{"compound": "(110)-oriented antifluorite Li₂Se surface", "system": "4.3-Å-thick slab", "method": "HSE06@PBE", "electron affinity (EA) [eV]": 1.83}
{"compound": "(100)-oriented SnSi₂ surface", "space_group": "Imma", "system": "4.0 Å film with H-terminated surfaces", "method": "vdW-DF", "electron affinity (EA) [eV]": 3.51}
{"compound": "Mg4SiGe", "space_group": "P4/mmm", "system": "(101) surface, 14.5 Å film", "method": "HSE03", "electron affinity (EA) [eV]": 2.76}
{"compound": "(112̄0)-oriented Al₂O₃ surface", "space_group": "R3̄", "system": "4.8-Å-thick slab", "method": "HSE06@PBE", "electron affinity (EA) [eV]": 3.07, "experiment": "Al2O3 (phase not stated): electron affinity 1.35 eV"}